| Formula | Symmetry | System | Method | Remark | Result |
|---|---|---|---|---|---|
| c-elemental silicon | - | substitutional Rh (RhSi), charge 0, 1 unpaired e⁻, defect conc. 1E20/cm³ | HSE06 (partly with r2SCAN force constants) + T-matrix and Boltzmann transport | the same calculation in r2SCAN missed its lab check; leaves out scattering by the defect's spin or reorientation; rough, as its electronic state depends on the k-points | average rate of phonon scattering by defects at 1 THz 19 ns⁻¹; average rate of phonon scattering by defects at 1.5 THz 900 ns⁻¹; average rate of phonon scattering by defects at 2 THz 69 ns⁻¹; average rate of phonon scattering by defects at 3 THz 190 ns⁻¹; average rate of phonon scattering by defects at 4 THz 130 ns⁻¹; average rate of phonon scattering by defects at 6 THz 120 ns⁻¹ |
| monoclinic zirconium(IV) oxide | P2₁/c | Sr–N complex (SrZr–NO), charge +3, at a 3-fold site of O, C1 symmetry, local vibrational mode: the highest of 2 | r2SCAN | its lab check passed, but had no case like this | harmonic frequency ω 1269 cm^-1; harmonic vibrational frequency with the defect's ¹⁴N replaced by ¹⁵N 1246 cm^-1; harmonic vibrational frequency with ¹⁸O substituted for ¹⁶O at an O site 1.27 Å from the defect N atom 1251 cm^-1 |
| near-interface O vacancy with incorporated N in the Si₄O₅N₂/Si(001) stack | - | within non-crystalline Si₄O₅N₂, 0.3 Å from interface no. 1 | HSE06 | one site in one model; not checked against measurements | passivation energy E_pass vs. molecular N₂ (EF = Ev + Eg/2 of Si, exothermic if negative) -0.35 eV; passivation energy with NH₃, releasing 3/2 H₂ (negative if exothermic, Fermi level at Si midgap) 0.77 eV |
| amorphous In-Zn oxide (In:Zn = 1:5) | - | In atom (bonded to 5 O; 2.05 Å from the defect) at an O vacancy (charge +2; the missing O was bonded to 1 In and 2 Zn; nearest metals In at 2.1 Å, Zn at 2.3 Å, Zn at 2.4 Å, Zn at 3.1 Å and Zn at 3.1 Å) | r2SCAN | not checked against measurements; a learned potential made the glass; without the cell's charged background, about 0.2 eV higher per unit of positive charge; with the core hole its sign may differ | In 1s XPS binding energy shift (initial-state approximation) referenced to the mean of all In sites in the defect-free film 0.25 eV; In 1s binding energy shift in the initial-state approximation, relative to the same atom without the defect 0.30 eV |
| TaN (tantalum(III) nitride) | P6̄m2 | (112̄0) slab, WC-type structure, 16.1 Å thick slab, stepped surface, 2.88 × 10.17 Å cell, one of the two faces, N atom 0.97 Å below the topmost atom | r2SCAN | r2SCAN probably overstates the clean faces' magnetism | partial charge from Bader analysis -1.59 e; closest N-Ta contact 2.03 Å; atomic moment μat 0.01 Bohr magnetons |
| hydroxylated m-HfO₂(1̄11) (2.3 terminal OH and 2.3 μ-OH per nm²) | - | band of the skeletal bend at C bonded to Mo and O (mixed with the skeletal bend at Mo bonded to five C and O; the 3rd highest in wavenumber of 4 such; one mode per cell) at the reacting site after the step Mo(CO)6 → Mo(CO)5* + CO, A_cell = 1.3 nm² | rev-vdW-DF2 | not checked against measurements; the product may have lower forms | IR intensity per cell with the field normal to the surface 0.4 km/mol |
| Pd2Si | P-62m | C migration by the interstitial mechanism, in the slowest direction, within the (001) plane | RPBE + harmonic transition-state theory on rescaled r2SCAN geometries and vibrations | not checked against measurements; one saddle of the network is mostly a move of host atoms, with an assumed prefactor; one hop wasn't confirmed by a DFT saddle, so a barrier may be higher | base-10 logarithm of the diffusivity D (m²/s) at 100 °C -24.3; base-10 logarithm of the diffusivity D (m²/s) at 400 °C -16.4; base-10 logarithm of the diffusivity D (m²/s) at 800 °C -12.8; diffusion Ea (local Arrhenius slope, 400 °C) 1.31 eV; log10 of the diffusion pre-exponential factor D0 (m²/s) at 400 °C -6.7 |
| AlInP₂ | P4̄m2 | Ta on the Al site (TaAl) | DD-RSH-CAM | - | most positive stable charge state 2 e; lowest stable charge state q -1 e |